With HSE06, we obtain for YBiCu2O2Se2 (P4mm) a theoretical lowest direct bandgap of 1.42 eV, a theoretical band gap with SOC of 1.08 eV and a theoretical lowest direct energy gap with spin–orbit effects of 1.08 eV. Calculations on Ba<sub>3</sub>Ag<sub>2</sub>S<sub>4</sub> (C2/m) with r2SCAN+rVV10 yield a stiffness coefficient c<sub>11</sub> of 70.4 GPa, a stiffness coefficient c<sub>12</sub> of 39.7 GPa, a stiffness coefficient c<sub>13</sub> of 38.0 GPa, a stiffness coefficient c<sub>22</sub> of 91.7 GPa, a stiffness coefficient c<sub>23</sub> of 23.1 GPa and a stiffness coefficient c<sub>33</sub> of 95.7 GPa. Calculations on La4Al (I4/m) with r²SCAN yield a La 5d PDOS at E<sub>F</sub> (states/eV/La atom) of 1.02, a La 4f PDOS at E<sub>F</sub> (states/eV/La atom) of 0.13 and an Al 3p PDOS at E<sub>F</sub> (states/eV/Al atom) of 0.32. With r²SCAN, we obtain for niobium(IV) oxide (P2<sub>1</sub>/c) a modulus of rigidity (G) of 96.7 GPa, an E of 255 GPa, a Poisson's ratio ν of 0.32, a volumetric mass density of 6.37 g/cc, an incompressibility K of 228 GPa and a universal elastic anisotropy index of 0.38. Measurements on NbO2 (I41/a) find a density of 5.9 g/cm³ (X-ray). Measurements on NbO2 (tetragonal, I41/a) find a shear modulus of 97.7 GPa (298 K, Hill average from single-crystal constants, ultrasonic pulse), a Poisson's ratio of 0.319 (296 K, Hill average from single-crystal constants, ultrasonic pulse) and a bulk modulus of 234.19 GPa (296 K, isothermal, Hill average from single-crystal constants, ultrasonic pulse). Calculations on SrAu2Ga2 (I4/mmm) with r²SCAN yield a resistivity–mean free path product along the worst axis of 13.9 ×10⁻¹⁶ Ω m². Calculations on LaCuZn (C2/m) with r²SCAN yield a real part ε<sub>1</sub> of the complex permittivity for 633 nm light of -8.6 and an imaginary part of the relative permittivity at 633 nm of 19. Calculations on Sc<sub>5</sub>RhPt<sub>2</sub> (Pbam) with r²SCAN yield a resistivity–mean free path product along the worst axis of 28.9 ×10⁻¹⁶ Ω m². With r2SCAN+rVV10, we obtain for Y<sub>2</sub>In<sub>3</sub>SnTe<sub>6</sub> (C2/m) an average Bader charge of Y of 1.81 e, an average Bader charge of In of 0.60 e, an average Bader charge of Sn of 0.69 e and an average Bader charge of Te of -1.02 e. With r2SCAN shifted to the HSE06 gap, we obtain for Sr<sub>2</sub>PdHfO<sub>6</sub> (P2<sub>1</sub>/c) a threshold energy for direct absorption of 1 per micrometer of 3.21 eV, a theoretical absorption onset energy minus bandgap of 0.15 eV, a threshold energy for direct absorption of 10 per micrometer of 3.56 eV, a direct optical absorption coefficient α at λ = 589 nm of 0.00 per μm and an ideal solar cell efficiency η (thickness L = 0.5 μm, direct absorption) of 2.8 %. With r²SCAN, we obtain for YPdGa<sub>2</sub>Al (I-4m2) (remark: metallic, and in good metals electrons carry most of the heat) a bulk modulus divided by modulus of rigidity of 2.17, a compressional wave velocity of 5.07 km/s, a speed of sound (transverse waves) of 2.71 km/s, an average speed of sound of 3.03 km/s, a Θ<sub>D</sub> of 343 K and a minimum lattice thermal conductivity κ<sub>min</sub> of 0.85 W/mK. Calculations on NaYCu<sub>2</sub>P<sub>2</sub> (P-3m1) with r²SCAN yield a resistivity–mean free path product along the worst axis of 97.4 ×10⁻¹⁶ Ω m². With r²SCAN, we obtain for VAuGa (P21/m) a volume per atom of 15.6 A^3/atom. Calculations on CaY<sub>2</sub>Bi<sub>2</sub> (P4/mbm) with r2SCAN+rVV10 yield a wavelength at the reflectance minimum of 510 nm and a reflectance at the dip of 35 %. With r²SCAN, we obtain for Co<sub>2</sub>Ni<sub>5</sub>Cu (Immm) a plasma frequency of 5.55 eV, a root-mean-square Fermi velocity of 3.83 ×10⁵ m/s, a figure of merit ρ<sub>0λ</sub> of 8.96 ×10⁻¹⁶ Ω m², an ω<sub>p</sub>,min of 4.94 eV, a largest principal plasma frequency of 6.56 eV and a product of resistivity and electron mean free path along the most favourable axis of 5.60 ×10⁻¹⁶ Ω m². With r²SCAN, we obtain for Fe<sub>2</sub>NiAl (F-43m) a wavelength at the reflectance minimum of 520 nm and a reflectance at the dip of 49 %. Calculations on NiCu<sub>4</sub>Zn<sub>3</sub> (C2/m) with r²SCAN yield a σ<sub>abs</sub>/V for a small spherical nanoparticle in water at λ = 400–700 nm of 19 μm²/μm³ and a σ<sub>abs</sub>/V for a small spherical nanoparticle in water at λ = 700–1350 nm of 3.3 μm²/μm³.